First-principles data

Task: estimate the r²SCAN result for a single indium impurity atom in YZr$_{4}$N$_{6}$ (space group Cmcm).
Answer: heat of solution of indium on the yttrium sublattice 1.74 eV, enthalpy of solution of In substituting for Y at the solubility limit 1.74 eV and misfit volume of substitutional indium on the yttrium sublattice -1.6 Å³